At the HSE06 level, TiNbSiC in #187 shows an electronic density of states near the Fermi level (within about 0.2 eV) of 0.441 states/eV per atom.
At the PBEsol level, MgNbZn2 in #225 shows an elastic stiffness coefficient c44 of 66.04 GPa, a Drude plasma energy ħω_p averaged over directions of 4.503 eV, a bulk resistivity × MFP, directional mean of 10.05 10⁻¹⁶ Ω m² and a ν (Hill average) of 0.384.